Calculated properties

At the DFT-HSE06 level, L12 TiPd3 shows a N(E) within ~0.4 eV of EF of 0.540 states/eV per atom.

At the DFT-PBEsol level, SrMg4La5 [#123] shows a N(E) within ~0.4 eV of EF of 1.155 states/eV per atom.